DFT results

[r2SCAN+rVV10] MgAlPO (P2, No. 3): theoretical direct gap Eg^dir = 1.65 eV
[HSE06] AlSiSe (R-3m): theoretical direct gap Eg^dir = 2.35 eV, bandgap calculated with spin–orbit coupling (SOC) = 1.75 eV
[HSE06] Zr3B2P8O24F10 (P-1, No. 2): theoretical direct gap Eg^dir = 6.77 eV
[r2SCAN+U] tetragonal BiCoO3: theoretical direct gap Eg^dir = 2.20 eV
[r2SCAN+U] NiWSiO6 (P21, No. 4): theoretical direct gap Eg^dir = 3.23 eV
[r2SCAN+U] LiYVO4 (Pmc21, No. 26): theoretical direct gap Eg^dir = 1.73 eV
[HSE06] Li3CuTe2 (P-4m2, No. 115): theoretical direct gap Eg^dir = 2.60 eV
[r²SCAN] CuZr2O5 (Cmmm): theoretical direct gap Eg^dir = 1.49 eV